DFT results

## CsAsH [C2/m, monoclinic], (010) surface, 5.6 Å film
r²SCAN+D3(BJ)+SOC results
remark: doubtful: it includes the strain energy of another functional's geometry
surface energy: 0.33 J/m²

## Y4Ba4SbAs3 [Amm2, orthorhombic]
r2SCAN results
calculated band gap: 0.00 eV

## Sn3Au5In6Ag [P1, triclinic]
r2SCAN results
density of states within about 0.4 eV of the Fermi level: 0.334 states/eV per atom

## Al12Ni [Im-3, cubic]
EAM (force field) results
shear modulus (Hill average): 25.88 GPa
Young's modulus (Hill average): 70.62 GPa
elastic constant C11: 125.0 GPa
elastic constant C12: 67.69 GPa
elastic constant C44: 24.17 GPa
Poisson's ratio (Hill average): 0.364